Computed values

With r²SCAN-D4//ωB97X-D3(BJ), we obtain for the gas-phase dissociation SiH2(NEtMe) → SiH2 + NEtMe (remark: not checked against measurements) a bond dissociation energy at 0 K of 3.06 eV.

With HSE06, we obtain for an O vacancy (charge +1; the missing O was bonded to 4 In; nearest metals In at 1.9 Å, In at 2.1 Å, In at 2.1 Å, In at 2.5 Å and Zn at 3.2 Å) in a-In–Ga–Zn–O with cation ratio In:Ga:Zn = 5:1:3 (remark: not checked against measurements; a learned potential made the glass; the structure isn't a minimum in HSE06; it may ionize in a larger cell) an energy relative to the mean of the two neighbouring charge states (positive if this form is never stable) of 1.18 eV.

Calculations on a C atom (in a molecule with no bond to the surface; bonded to 3 H and C) of intact adsorbed MeCHO on (101) surface of α-cristobalite SiO₂ with a single-silanol density of 4.9 nm⁻² (0.61 nm⁻² coverage) with r²SCAN+rVV10 (remark: at best metastable, as a reacted form is lower) yield a bond length C-H of 1.09 Å, a bond length C-C of 1.48 Å and a height above the adsorbate-free surface's top heavy atom of 1.6 Å.

With HSE06, we obtain for a Si dangling bond (backed by three Si, a centre of the Pb family) with N in place of the Si near the interface of SiO₂ layer on Si₀.₇₅Ge₀.₂₅(110) strained to match silicon in-plane (located in Si₀.₇₅Ge₀.₂₅, interface 2 at a distance of 0.8 Å) (remark: one site in one model; not checked against measurements) a passivation reaction energy (negative if exothermic) exchanging atoms with N2 molecules and Si (Fermi level at mid-gap of Si0.75Ge0.25) of -1.50 eV.

Calculations on rutile TiO₂ with 2 Ti replaced by Al and 1 oxygen vacancy in a supercell of 8 formula units (epitaxial (110) film at 50% of the coherent strain on RuO₂, lowest in energy of the configurations tested, space group Cm, referred to ideal rutile axes, a ≤ b) with PBEsol (remark: not checked against measurements; the cell is polar, so this may be a frozen ferroelectric's response; undoped rutile TiO2 comes out much too soft; includes local shifts around the defects) yield an ionic polarization from formal charges of 15.1 μC/cm².

Calculations on C on Si's site next to F on C's site in 4H-SiC (P63mc) (4H polytype, charge +3, on the Si site with 4 C at 1.88 to 1.89 Å and the C site with 4 Si at 1.88 to 1.90 Å) with r2SCAN (remark: such values missed their lab check; the frozen core may make Si's shifts 10 to 20% too large) yield an initial-state Si 2p binding-energy shift from the perfect crystal (mean over 2 atoms 2.6 Å from the defect's centre) of 2.12 eV, an initial-state Si 2p binding-energy shift from the perfect crystal (one atom 2.8 Å from the defect's centre) of 2.03 eV and an initial-state Si 2p binding-energy shift from the perfect crystal (mean over 3 atoms 3.8 Å from the defect's centre) of 1.14 eV.

With PBEsol ΔSCF on r²SCAN+rVV10 geometries, we obtain for a surface Co atom (bonded to H and 9 Co, and to Si of the adsorbate; 0.1 Å above the adsorbate-free surface's top heavy atom) beside reacted SiHCl3 (split into Cl2Si (on Co), H (on Co) and Cl (on Co)) on adsorbate-free Co(0001) (1.19 nm⁻² coverage) (remark: its lab check passed, but had no case like this; other products may be lower; about the mean of a spin-split line) a core-level Co 2p3/2 binding-energy shift (relative to the substrate's own line) of -0.08 eV.

Calculations on the TiF* + H* → Ti* + HF* step on the Al-terminated (110) facet of Al₃Ti with RPBE//rev-vdW-DF2 (remark: this method puts whole depositions too far uphill) yield a reaction energy (each species adsorbed separately) of 2.14 eV.

With ωB97X-D3(BJ), we obtain for the product complex of the gas-phase silylation Mo((CH3)3CN)2(N(CH3)2)2 + SiH4 → Mo((CH3)3CN)2(N(CH3)2)(SiH3) + HN(CH3)2 (in the singlet electronic state) a Mo-N distance (bond that the reaction breaks) of 2.39 Å, a Mo-N Mayer bond order (bond that the reaction breaks) of 0.34, a H-Si distance (bond that the reaction breaks) of 2.78 Å, a H-Si Mayer bond order (bond that the reaction breaks) of 0.00, a Mo-Si distance (bond that the reaction forms) of 2.54 Å and a Mo-Si Mayer bond order (bond that the reaction forms) of 0.90.

Calculations on the Ag (775) surface (#225) (miscut from (111), without reconstruction) with r²SCAN+rVV10 on rescaled PBEsol geometries (remark: not checked against measurements) yield a surface energy of 1.24 J/m². Experimentally, Ag (Fm-3m) has a mean surface energy of 1.086 J/m².

With ωB97M-V//ωB97X-D3(BJ), we obtain for gaseous HfHF2⁻ (anion of: difluorohydridohafnium) a ground-state spin multiplicity of 1.

With LC-ωPBE-D3(BJ)/SMD//B3LYP-D4, we obtain for hydrolytic cleavage of the silicon–carbon bond in Si(OH)₃-CH₂SiH₃ (a molecular model for SiC or SiCO) by H₃O⁺ in aqueous acid (dissociative mechanism, 3 additional explicit waters, etchant concentration 1 mol/L) (remark: this method missed its lab check; in ωB97M-V/SMD it lies below a neighboring minimum, so is no barrier from that side; probably too high, as the hydronium must stay beside the bond) a Gibbs energy of the third transition state relative to the separated reactants (H transfer, 25 °C) of 140.7 kJ/mol.

With RPBE//rev-vdW-DF2, we obtain for H2O adsorbed on Si-terminated Mo3Si(110) (remark: the same calculation in rev-vdW-DF2 missed its lab check) an adsorption energy (negative if bound) of -0.20 eV.

With HSE06 on r²SCAN geometries, we obtain for an O atom (bonded to 1 In, 1 Ga and 1 Zn; 2.84 Å from the defect) at an O vacancy holding one H (charge -1; as H on metal; the missing O was bonded to 1 In, 1 Ga and 2 Zn; nearest metals Ga at 1.9 Å, Zn at 2.4 Å, Zn at 2.5 Å, In at 2.9 Å and Ga at 3.4 Å) in a-InGaZnO₄ (cooling rate 270 K/ps) (remark: such values missed their lab check; a learned potential made the glass; it may ionize in a larger cell; metals trap two of the electrons, and in HSE06 such forms are almost never as stable as charge +1) a quadrupole coupling C_Q of ¹⁷O of 5.31 MHz.

With optB88-vdW//rev-vdW-DF2, we obtain for the reaction dmap* + N2H4* → Hdmap* + NH2NH* on Ni(111) (Hdmap: 1-dimethylamino-2-propanol, dmap: 1-dimethylamino-2-propoxide) (remark: not checked against measurements) a reaction energy (each species adsorbed separately) of 0.34 eV.

Calculations on the reaction Pt(OAc)₂(g) + e⁻ → Pt(OAc)⁺(g) + OAc(g) + 2e⁻ with B2GP-PLYP-D3(BJ)//ωB97X-D3(BJ) (remark: not checked against measurements) yield a thermochemical threshold energy at 0 K of 12.82 eV.

With r²SCAN on HSE06 geometries, we obtain for Ti incorporated on the Hf sublattice in baddeleyite-type HfO₂ (charge +1, spin 1/2, about C1 symmetry, nucleus: Hf with 7 O at 2.03 to 2.27 Å, 2.27 Å from the atom with the most spin) (remark: hardly checked against measurements for such a metal; the isotropic part lacks core polarization) an isotropic ¹⁷⁷Hf hyperfine coupling a of -12.4 MHz and an axial ¹⁷⁷Hf hyperfine coupling b (A∥ = a + 2b) of -0.55 MHz.

With r²SCAN with semicore states, we obtain for an O atom (bonded to 3 In and 1 Zn at 2.04 to 2.22 Å) in a-InZnO (In:Zn = 1:1) (quenched structure 3, no defects) (remark: such values missed their lab check; a learned potential made the glass) a quadrupole coupling C_Q of ¹⁷O of -2.03 MHz.

Calculations on 3R-stacked bilayer WS₂ (AbA BcB) (compressive normal stress of 1 GPa across the layers, letters run bottom to top, capital letters denote anions) with LDA (remark: not checked against measurements) yield a computed band gap of 1.25 eV.

Calculations on gaseous Ti(NMe2)(OH)3 (name: (dimethylamido)trihydroxotitanium) with ωB97X-D3(BJ) yield a Ti-N distance of 1.866 Å, a Ti-O distance (center to ligand) of 1.819 Å, a smallest N-Ti-O angle of 108 degrees, a largest N-Ti-O angle of 109 degrees, a smallest O-Ti-O angle of 109 degrees and a largest O-Ti-O angle of 114 degrees.

Calculations on an O atom (bonded to C, and to Al of the surface) of intact adsorbed acetylacetone (enol) on amorphous Al₂O₃ with a surface fluorine density of 7.2 nm⁻² (0.90 nm⁻² coverage) with r²SCAN ΔSCF on r²SCAN+rVV10 geometries (remark: its lab check passed, but had no case like this; one small patch, and a learned potential made the glass; the surface is metastable, as it has a lower form) yield a core-level O 1s binding energy (from the vacuum level of the adsorbate-free surface, calibrated to one measured line) of 538.56 eV, a core-level O 1s binding-energy shift (relative to the substrate's own line) of 0.84 eV, an initial-state part of the O 1s shift (relative to the substrate's own line) of 0.50 eV and a final-state (screening) part of the O 1s shift (relative to the substrate's own line) of 0.34 eV.

Calculations on a vacancy of S beside a vacancy of S across the layer in free-standing monolayer GeS (puckered) with HSE06 (remark: the defect holds the carrier little better than the perfect sheet does; an unsure charge correction; such values missed their lab check) yield a transition level above valence band (+2/+1) of -0.39 eV, a transition level below conduction band (+2/+1) of 2.85 eV and a transition level relative to the vacuum level (+2/+1) of -5.99 eV.

With r²SCAN+rVV10, we obtain for an O atom (in CO; bonded to C) of reacted COS (split into CO (on Cu) and S (on Cu)) on bare Cu(111) (coverage 1.14 per nm²) (remark: other products may be lower) a bond length O-C of 1.16 Å and a height above the adsorbate-free surface's top heavy atom of 2.6 Å.

Calculations on bis(acetylacetonato)dicarbonylruthenium adsorbed on clean tungsten (110) surface (1.48 nm² supercell) with optB88-vdW//r²SCAN+rVV10 (remark: not checked against measurements; crowded by its periodic images; the adsorbed molecule has a nearly broken bond) yield a molecular adsorption energy (negative if bound) of -4.77 eV.

With r²SCAN + T-matrix and Boltzmann transport, we obtain for Be incorporated on the Si sublattice in beta-Si₃N₄ (charge state -2, free-carrier scattering neglected, defect concentration 1 × 10²⁰ cm⁻³, directionally averaged) (remark: this method missed its lab check on dopants that give free carriers; the defect's scattering is probably a little low; the change in the bonds probably reaches beyond the atoms calculated; this method makes the pure crystal's conductivity far too high) a lattice thermal conductivity at 200 K of 267 W/(m K), a lattice thermal conductivity at 400 K of 114 W/(m K) and a lattice thermal conductivity at 600 K of 71.6 W/(m K).

Calculations on the gas-phase dissociative electron attachment e⁻ + Hf(MeCp)(NMe2) → Hf(NMe2) + MeCp⁻ with ωB97M-V//ωB97X-D3(BJ) (remark: not checked against measurements; a ground state's spin is unsure; spin-contaminated) yield a thermochemical threshold energy at 0 K of 2.53 eV.

Calculations on a Zn atom (neighbours O at 1.84, 1.91 and 2.01 Å; nearest metal Zn at 2.90 Å; 1.96 Å from the defect) at an O vacancy (charge +1; the missing O was bonded to 2 In and 2 Zn; nearest metals Zn at 2.0 Å, In at 2.1 Å, In at 2.3 Å, Zn at 2.4 Å and In at 3.2 Å) in a-In–Ga–Zn–O with cation ratio In:Ga:Zn = 1:1:2 with HSE06 on r²SCAN geometries (remark: not checked against measurements; a learned potential made the glass; the isotropic part lacks core polarization; this form is never the stable one in HSE06) yield an isotropic ⁶⁷Zn hyperfine coupling of 27.3 MHz, a principal ⁶⁷Zn hyperfine value (smallest in size) of 20.3 MHz, a principal ⁶⁷Zn hyperfine value (middle in size) of 24.6 MHz and a principal ⁶⁷Zn hyperfine value (largest in size) of 37.1 MHz.

With PBEsol ΔSCF on r²SCAN geometries, we obtain for a Re interstitial defect in Si-I (charge +1, atom: Si with 4 Si at 2.34 to 2.40 Å and 1 Re at 2.43 Å, 2.4 Å from the defect) (remark: such values missed their lab check; one k-point can split like atoms by about 0.3 eV; the frozen core may make Si's shifts 10 to 20% too large) a core-level Si 2p binding-energy shift (relative to the perfect crystal) of 0.60 eV.

Calculations on Al_4 on clean InP(110) (non-reacted adsorption configuration) with r²SCAN+rVV10 (remark: this method missed its lab check; may include a change of the surface itself; rests on an intact structure that is metastable against reacting with the surface; the heaped form may be barely stable, or a saddle; the flat form isn't level) yield an energy of the heaped or upright form less the flat-lying form of 1.08 eV.

Calculations on a vacancy of Ga next to interstitial H in wurtzite GaN (P63mc) (charge -1, C1 but nearly Cs symmetry, local vibrational mode: the 3rd highest of 4, a bend or wag of H across its bond to N) with r2SCAN yield an isotope shift of the harmonic wavenumber (¹⁵N in place of ¹⁴N at an N 1.03 Å from the defect's H) of -3.4 cm-1.

With ωB97M-V//ωB97X-D3(BJ), we obtain for gaseous Ru(EtCp)Et(CO) (name: carbonyl(ethyl)(ethylcyclopentadienyl)ruthenium) a change in the cation's energy on relaxing from the neutral's geometry of -0.56 eV.

Calculations on the (-112) twin interface in monoclinic ZrO₂ with PBEsol (remark: from thin grains and few k-points, so it can be tenths of an eV off; the two grains' band edges are offset, which narrows the gap; a lower structure may exist; may depend on the cell's size) yield a highest occupied level relative to the bulk valence band maximum of 0.08 eV and a lowest empty level relative to the bulk conduction band minimum of 0.07 eV.